formula; system; method; remark; result
AlN(0001), with three F for every four top Al atoms; "S atom (bonded to 2 H, and to Al of the surface; donating 2 H bonds to F) of intact adsorbed H2S, coverage 1.00 per nm²"; PBEsol ΔSCF on r2SCAN+rVV10 geometries; "not checked against measurements; the slab has an unscreened polarization field; a bond of the surface opens"; S 2p3/2 chemical shift referenced to the sulfur atom bonded to 2 H in the free H2S molecule -0.14 eV
gaseous sulfur hexafluoride (SF6); S atom (bonded to 6 F), isolated molecule; all-electron r2SCAN ΔSCF on r2SCAN+rVV10 geometries; -; S 2p3/2 chemical shift referenced to the sulfur atom bonded to 2 H in the free H2S molecule 9.29 eV
bare Ge(100) p(2×2) surface with tilted dimers; S atom (bonded to 2 H, and to Ge of the surface) of intact adsorbed H2S, coverage 0.78 per nm²; PBEsol ΔSCF on r2SCAN+rVV10 geometries; "not checked against measurements; less sure, as electrons probably drifted into a level that the hole pulls down"; S 2p3/2 chemical shift referenced to the sulfur atom bonded to 2 H in the free H2S molecule -1.15 eV
pristine tantalum (110) substrate; "S atom (in FS; bonded to F, and to 4 Ta of the surface) of reacted SF6 (split into FS (on Ta) and 5 × F (on Ta)), coverage 0.81 per nm²"; r2SCAN ΔSCF on r2SCAN+rVV10 geometries; "not checked against measurements; other products may be lower"; "S 2p3/2 BE shift from S with 6 bonded F neighbors in SF6 vapor (WF of the adsorbate-free surface added) -12.02 eV; initial-state S 2p3/2 binding energy shift (vs. S bound to 6 F in gaseous SF6, work function of the adsorbate-free surface added) -7.67 eV; final-state (FS) term of the S 2p3/2 CLS (ref. S bound to 6 F in SF6 gas, adsorbate-free surface WF added) -4.35 eV"
clean TiN(100) slab; "S atom (in OS; bonded to O, and to Ti of the surface) of reacted SOCl2 (split into OS (on Ti) and 2 × Cl (on Ti)), coverage 0.86 per nm²"; RPBE ΔSCF on r2SCAN+rVV10 geometries; "not checked against measurements; other products may be lower"; work-function-corrected S 2p3/2 binding-energy shift (φ of the adsorbate-free surface added) relative to S coordinated by O and 2 Cl in the free SOCl2 molecule -9.54 eV